dielectric-dependent r2SCAN hybrid on r2SCAN geometries run on hexagonal SiC (P63mc, #186), Si-site In at the Si-core 90° partial (Shockley type, basal plane), 4H polytype, Burgers vector 1/3⟨1-100⟩, line along ⟨11-20⟩, glide plane (0001), core structure: glide set, with the single-period reconstruction, one defect per 12.3 Å of line (remark: the same calculation in r2SCAN missed its lab check in Si; the clean core has a lower form, which was corrected for) finished: binding energy to the dislocation in charge state -1 (positive = attractive) = 1.07 eV
r2SCAN run on a-GaZnO (Ga:Zn = 1:2), O atom (bonded to 1 Ga and 2 Zn; 3.87 Å from the defect) at an O vacancy holding one H (charge -1; as H on metal; the missing O was bonded to 1 Ga and 2 Zn; nearest metals Zn at 1.4 Å, Ga at 1.6 Å, Zn at 2.3 Å, Zn at 3.2 Å and Zn at 3.3 Å) (remark: not checked against measurements; a learned potential made the glass; metals trap two of the electrons, and in HSE06 such forms are almost never as stable as charge +1; without the cell's charged background, about 0.2 eV higher per unit of positive charge; with the core hole its sign may differ) finished: O 1s binding energy shift in the initial-state approximation, relative to the O mean in the pristine film = -0.42 eV, initial-state O 1s core-level shift (CLS) from the same atom's binding energy in the pristine structure = -0.04 eV
r2SCAN run on 2H-WS2, S-site Cl complexed with W-site Nb, 2H polytype, at the measured lattice, charge 0, atom: Nb with 5 S at 2.43 to 2.44 Å and 1 Cl at 2.50 Å, part of the defect finished: ground-state partial charge on niobium from Bader analysis = 1.60 e
HSE06 on r2SCAN+rVV10 geometries run on polar orthorhombic (Pca21) ZrO2 with Ba on 6.25% of the cation sites and Nb on 12.5% of the cation sites, stress-free, one quasi-random Zr26Nb4Ba2O64 cell, uniform polarization reversal with the polar and spacer layers swapping roles (remark: not checked against measurements) finished: polarization reversal barrier = 26.9 meV per formula unit
r2SCAN+rVV10 run on bare Ta(110), etch step CH3F(g) → CH3 (on 3 Ta) + F (on 3 Ta) (CH3F breaking its C-F bond), 1.23 nm² cell finished: zero-point energy correction to the activation barrier, relative to the adsorbed state = -0.10 eV, ZPVE correction to the saddle-point energy relative to isolated reactants = -0.06 eV, zero-point energy correction to the pre-reaction adsorption energy = 0.04 eV, ZPVE correction to ΔE_rxn (product relative to separated reactants) = -0.10 eV
transition-state theory with Eckart tunneling on r2SCAN-D4//ωB97X-D3(BJ) run on bimolecular gas-phase exchange RuHCl(CO)3 + SiH4 → RuH2(CO)3 + SiH3Cl (remark: not checked against measurements; overstated, as the saddle lies below the reactants) finished: log10 of the high-pressure-limit rate constant (cm³ molecule⁻¹ s⁻¹) at 100 °C = -15.2, log10 of the high-pressure-limit rate constant (cm³ molecule⁻¹ s⁻¹) at 200 °C = -15.0, log10 of the high-pressure-limit rate constant (cm³ molecule⁻¹ s⁻¹) at 300 °C = -14.7, log10 of the high-pressure-limit rate constant (cm³ molecule⁻¹ s⁻¹) at 400 °C = -14.6
RPBE on r2SCAN geometries run on Y interstitial in a-Ru70Ta30, inserted into the largest voids, then relaxed, average over sites (remark: not checked against measurements; a learned potential made the glass) finished: E_sol vs. bulk Y = 0.85 eV, solution energy at the easiest hop's saddle against bulk Y = 2.63 eV
r2SCAN+rVV10 on rev-vdW-DF2 geometries run on unfunctionalized RuAl(110), ordered monolayer of the sulfonic acid C8H18O3S (R-SO3H → RSO3* + ½ H2, R = octyl) (remark: not checked against measurements; r2SCAN+rVV10's magnetism here may be an artefact; a small difference, which magnifies errors) finished: differential reaction energy per molecule from 3.19 to 3.99 molecules/nm² (negative = favorable) = -2.4 eV
LAK on r2SCAN geometries run on a-InGaO (In:Ga = 2:1), O atom (of a hydroxyl; neighbours In at 2.18 Å (which has 6 O), Ga at 2.24 Å (6 O), In at 2.25 Å (6 O); H at 0.979 Å; 0.98 Å from the defect) at interstitial H (charge +1; as a hydroxyl; nearest metals Ga at 2.6 Å, In at 2.7 Å, In at 2.8 Å, In at 2.8 Å and Ga at 3.1 Å) (remark: such values missed their lab check; a learned potential made the glass) finished: ¹⁷O NMR quadrupolar coupling parameter C_Q = -6.17 MHz, quadrupolar asymmetry = 0.57
r2SCAN+rVV10 on rescaled r2SCAN geometries run on Ti2AlN (P63/mmc), B trapped at a vacancy of Ti, B next to 4 Al and 5 Ti, one Al atom moved from its own site to a site of Ti, including the vacancy's formation, B taken from α-rhombohedral B, removed Ti referred to the pure element (remark: not checked against measurements) finished: E_sol (no ZPE) = 4.22 eV
optB88-vdW//rev-vdW-DF2 run on reaction HCOOH* → HCO* + OH* on Ru(10-15) precovered with 2.4 Me-amd per nm², 1.69 nm² cell, Me-amd: N,N'-dimethylacetamidinate (remark: not checked against measurements; an adsorbed state may be short-lived) finished: reaction energy with each species adsorbed separately = -0.90 eV
PBEsol ΔSCF on r2SCAN+rVV10 geometries run on hydroxylated monoclinic ZrO2(-111), with 4.5 bridging OH per nm², C atom (bonded to 3 H and C; C-C 1.54 Å; one of 2 alike) of intact adsorbed AlEt3, coverage 0.75 per nm² (remark: not checked against measurements; a bond of the surface opens) finished: C 1s binding energy shift relative to C bonded to 3 H and C in gas-phase AlEt3 = -1.25 eV